DFT results

Within HISS, an O vacancy near the interface of Si2N2O on Si(001) (4.0 Å into the amorphous Si2N2O from interface 1, at a site bonded to 2 Si) (remark: one site in one model; the same calculation in HSE06 missed its lab check) is found to have an effective correlation energy U (negative for negative-U behavior), charge state +1 of -1.45 eV.

interstitial H near the interface of HfO2/SiO2 on Si(001) (model 2) (0.6 Å into the Si from interface 4, the lower (001) face of Si against SiO2, bonded to 1 O at charge +1, bonded to 1 Hf + 1 Si at charge -1) was studied in HISS (remark: one site in one model; its depth differs with its charge; the same calculation in HSE06 missed its lab check), where its effective correlation energy U (negative for negative-U behavior), charge state 0 equals -1.70 eV.

Within TASK, V_As near the interface of coherently strained In0.5Al0.5As on In0.5Ga0.5As(001) (3.7 Å into the In0.5Ga0.5As from interface 1, at a site bonded to 2 Ga + 2 In) (remark: one site in one model; not converged with the cell's size; the same calculation in HSE06 missed its lab check) is found to have an effective correlation energy U (negative for negative-U behavior), charge state 0 of 0.02 eV and an effective correlation energy U (negative for negative-U behavior), charge state -1 of 0.43 eV.

a near-interfacial As vacancy in the HfO2/InAs(001) heterostructure (In-terminated substrate) (8.1 Å into the InAs from interface 1, the upper cation-terminated (001) face of InAs against HfO2, at a site bonded to 4 In) was studied in HISS (remark: one site in one model; includes a wider rearrangement of the stack; not converged with the cell's size; the same calculation in HSE06 missed its lab check), where its effective correlation energy U (negative for negative-U behavior), charge state -2 equals -0.30 eV.

Si on Hf's site near the interface of monoclinic HfO2(001) on amorphous SiO2 (3.9 Å into the monoclinic HfO2 from interface 1, at a site bonded to 7 O) was studied in HISS (remark: one site in one model; includes a wider rearrangement of the stack; involves a charge at which the stack's own anions bond to each other; the same calculation in HSE06 missed its lab check), where its effective correlation energy U (negative for negative-U behavior), charge state +1 equals -0.32 eV.

interstitial H near the interface of SiO2 on Si(110) (0.3 Å into the Si from interface 1, bonded to 1 Si at charge +1, bonded to 1 Si at charge -1) was studied in TASK (remark: one site in one model; its rebonding leaves an atom further out short of a bond; the same calculation in HSE06 missed its lab check), where its effective correlation energy U (negative for negative-U behavior), charge state 0 equals -0.84 eV.

a near-interface Si vacancy in SiO2/Si0.75Ge0.25(001) with the Si0.75Ge0.25 strained to match Si (2.2 Å into the Si0.75Ge0.25 from interface 1, at a site bonded to 1 Ge + 3 Si) was studied in HSE06 hybrid DFT (remark: one site in one model; includes a wider rearrangement of the stack; the carrier is trapped on other atoms nearby; its rebonding leaves an atom further out short of a bond; not converged with the cell's size; this method missed its lab check), where its effective correlation energy U (negative for negative-U behavior), charge state -1 equals 0.23 eV.

Within TASK, near-interface Zn_Hf in an a-HfO2/a-InGa3Zn2O8 stack (1.0 Å into the amorphous HfO2 from interface 1, at a site bonded to 5 O) (remark: one site in one model; involves a charge at which the stack's own anions bond to each other; the same calculation in HSE06 missed its lab check) is found to have an effective correlation energy U (negative for negative-U behavior), charge state 0 of 0.84 eV.

an In vacancy near the interface of pseudomorphic In0.5Ga0.5As on InP(001) (6.7 Å into the InP from interface 1, at a site bonded to 4 P) was studied in HSE06 hybrid DFT (remark: one site in one model; the defect moves or rebonds away from this site; this method missed its lab check), where its effective correlation energy U (negative for negative-U behavior), charge state +2 equals -0.71 eV and its effective correlation energy U (negative for negative-U behavior), charge state +1 equals 1.33 eV.

Within HISS, O_i near the a-ZrO2/a-Al2O3 interface (4.3 Å into the amorphous ZrO2 from interface 1, bonded to 1 O + 2 Zr at charge +2, bonded to 3 Zr at charge -2) (remark: one site in one model; includes a wider rearrangement of the stack; the defect moves or rebonds away from this site; its depth differs with its charge; the same calculation in HSE06 missed its lab check) is found to have an effective correlation energy U (negative for negative-U behavior), charge state +1 of 0.02 eV.

substitutional N on the O site near the interface of Al2O3 on Al0.25Ga0.75N(0001) (2.9 Å into the amorphous Al2O3 from interface 2, the N face, (000-1), of Al0.25Ga0.75N against Al2O3, at a site bonded to 3 Al) was studied in TASK (remark: one site in one model; its depth differs with its charge; the same calculation in HSE06 missed its lab check), where its effective correlation energy U (negative for negative-U behavior), charge state 0 equals 1.80 eV.

Within r2SCAN meta-GGA, O_i near the a-Al2O3/a-SiO2 interface (0.5 Å into the amorphous Al2O3 from interface 2, bonded to 1 O + 1 Si at charge +1, bonded to 1 Al + 1 Si at charge -2) (remark: one site in one model; the defect moves or rebonds away from this site; not converged with the cell's size; the same calculation in HSE06 missed its lab check) is found to have an effective correlation energy U (negative for negative-U behavior), charge state 0 of 0.61 eV.